Simulation summary

DFT-PBE run on HfSnSi₂O₈ (I4̄m2) finished: lattice constant a = 6.621 Å, lattice constant c = 6.055 Å
PET-OMAD-S+D3(BJ) (machine-learned potential) run on SnGeBi₄Se₈ (Cm) finished: bulk modulus = 40 GPa
r2SCAN+D3(BJ)-ATM run on ordered Sc₂Se₀.₅S₂.₅, neutral V(S) center (site 1 of 5) in a sheet, calculated in a cell of 30 atoms (remark: doubtful) finished: ionization potential = 5.29 eV
DFT-PBE run on CdHg₃STe₃ (Pmm2) finished: bulk modulus = 37 GPa
PW91 run on alpha-cristobalite SiO₂, neutral Fᵢ center, oxygen-rich, 24 atoms/cell (remark: doubtful: it includes the strain energy of another functional's geometry) finished: formation energy = 0.44 eV
CHGNet 0.3.0+D3(BJ) (machine-learned potential) run on wurtzite AlP (P63mc), (10-10) surface, 16.8 Å film finished: surface energy = 0.74 J/m²
HSE06@PBE run on CdS (P63/mmc), (11-20) surface, 11.5 Å film finished: calculated smallest direct gap = 2.261 eV [lab value: bulk CdS (P63mc): band gap 2.4 eV (295 K)]
DFT (LDA) run on zinc gallium sulfide (ZnGa₂S₄), sheet finished: electron affinity = 4.31 eV
DFT-PBEsol run on InGaAlAs3 (Imm2) finished: volume = 24.6 Å³ per atom
DFT-PBEsol run on ScInSi₂O₇ (C2) finished: density = 4.197 g/cm³, mean distance to the nearest neighbour = 1.720 Å, mean distance from In to its 6 nearest neighbours = 2.180 Å, mean distance from Sc to its 6 nearest neighbours = 2.116 Å
PBE+D3(BJ) run on α-SnO, sheet, 3 ML finished: cleavage energy = 0.58 J/m²
r2SCAN+rVV10 run on MoAsBr (R3m), sheet, 2 ML (remark: doubtful) finished: work function = 6.10 eV